First-principles data

[LDA+U, by the generalised Bloch theorem] LiFe2NbO6 in Pbcn: spin-spiral stabilisation energy relative to the most stable collinear order (generalised Bloch theorem) = 5.4 meV per magnetic atom, real-space period of the spiral magnetic order using the generalised Bloch theorem = 23 Å
[r2SCAN+rVV10] In2GeSe5 in Cmc21: total magnetic moment per atom = 0.00 μB/atom
[r2SCAN] CaFeIn in I4/mmm: volume = 22.5 A^3/atom
[r2SCAN] Rh4SbTe3 in P63/mmc: modulus of elasticity in shear = 44 GPa, Young's modulus = 119 GPa